* bare TiN(100) slab, reaction [C2H6N]* + Ru(PhEt)(Et-chd) → [C2H6N]Ru(PhEt)* + Et-chd (Ru(PhEt)(Et-chd) = (1-ethyl-1,4-cyclohexadiene)(ethylbenzene)ruthenium) at a full inhibitor layer of bis(dimethylamino)dimethylsilane (bound by SiMe2(NMe2)2 → SiC4H12N* + C2H6N*; 1.1 per nm²), less one molecule per cell,, A = 1.78 nm² per cell: r²SCAN+rVV10 (remark: not checked against measurements; from a constrained structure, not a true saddle; its electronic state is in doubt) E$_{TS}$ − E(separated reactants) 2.50 eV, energy barrier with respect to the adsorbed state 3.74 eV
* bare tungsten(110), reaction MoCp2H2 → MoH(C5H5)2* + H* (MoCp2H2 = bis(cyclopentadienyl)dihydridomolybdenum), A = 1.13 nm² per cell: RPBE//r²SCAN+rVV10 (remark: r2SCAN+rVV10 missed its lab check on barriers) E$_{TS}$ − E(separated reactants) -2.32 eV
* amorphous SiO$_{2}$ with 4.1 OH/nm², reaction O-H* + HfCl4 → O-HfCl3* + HCl at a full inhibitor layer of methanesulfonic acid (bound by MeSO3H + OH* → CH3SO3* + H2O; 3.4 per nm²), A = 1.45 nm² per cell: HSE06-D3(BJ)//r²SCAN+rVV10 (remark: not checked against measurements; one patch of a glass that a learned potential made; the slab has a lower form) E$_{TS}$ − E(separated reactants) 0.49 eV, energy barrier with respect to the adsorbed state 1.88 eV, transition-state energy difference between the inhibited and uninhibited surfaces (inhibited − uninhibited, each at its best site) 1.23 eV, energy change of reaction from isolated reactants to adsorbed products 0.41 eV, ΔE$_{r}$ for non-interacting reactants going to non-interacting products -0.20 eV
* amorphous HfO$_{2}$ with 6.7 OH/nm², reaction Ru(tmm)(CO)3 → Ru(tmm)(CO)2* + CO (Ru(tmm)(CO)3 = tricarbonyl(trimethylenemethane)ruthenium) at a full inhibitor layer of acetic acid (bound by AcOH + OH* → C2H3O2* + H2O; 6.7 per nm²), less one molecule per cell,, A = 1.19 nm² per cell: optB88-vdW//r²SCAN+rVV10 (remark: not checked against measurements; a surface atom is drawn up, over an unknown barrier; from a constrained structure, not a true saddle; one patch of a glass that a learned potential made) E$_{TS}$ − E(separated reactants) 3.92 eV, energy barrier with respect to the adsorbed state 4.62 eV, transition-state energy difference between the inhibited and uninhibited surfaces (inhibited − uninhibited, each at its best site) 3.35 eV